Computed values

Task: estimate the DD-PBE0 on HSE06 geometries result for a complex of Cd incorporated on the Ga sublattice and Fe incorporated on the Ga sublattice in GaN (charge 0, spin 2, about C1 symmetry, nucleus: Ga with 4 N at 1.93 to 1.99 Å, 3.17 Å from the atom with the most spin).
Answer: ⁶⁹Ga quadrupole coupling constant 14.4 MHz and local spin population from Voronoi analysis 0.005 electrons